Calculations on Gd₃MnAlS₇ (gadolinium manganese aluminum sulfide) [P6₃, No. 173] with r2SCAN meta-GGA yield a shortest Al–S bond length of 2.23 Å, a shortest Mn–S bond length of 2.50 Å and a shortest Gd–S bond length of 2.78 Å.